SnSi3Ge3C in #8; PET-MAD-S 1.6 (machine-learned potential); volume: 19.7 Å³ per atom
CdHgTe2 in P3m1, (11-20) surface, 6.9 Å film; PET-MAD-S 1.6 (machine-learned potential); surface energy: 0.22 J/m²
Pb3Hf3N8 in #44, C on the N site (site 4 of 4), substituted fraction x = 1/16; r2SCAN (remark: doubtful); net spin moment of the cell: 0.444 μB; largest spin moment on one atom: 0.152 μB
titania (TiO2) in #227, F on the O site, F doping level: 25%; PBE (remark: doubtful); computed widest gap near the Fermi level: 3.182 eV [measured: undoped TiO2 (phase not stated): band gap 3.2 eV (bulk)]